Simulation summary

SiO2/Si(001) (model 2), Si atom (bonded to 3 O at 1.62 Å and 1 Si at 2.44 Å; 1.1 Å from the defect's centre; 2.3 Å into the amorphous SiO2 from the interface) at an O vacancy (charge 0; 1.4 Å into the amorphous SiO2 from the interface) in a stack | PBEsol ΔSCF on HSE06 geometries (remark: atoms' shifts narrowly missed their lab check; one small model of the interface; the frozen core made Si's shifts 12% too large in test molecules) | XPS binding-energy shift of Si 2p from the same atom's defect-free value -0.84 eV | initial-state contribution to the Si 2p core-level shift relative to the same atom without the defect -0.07 eV | final-state (screening) contribution to the Si 2p binding energy shift relative to the same atom in the defect-free structure -0.77 eV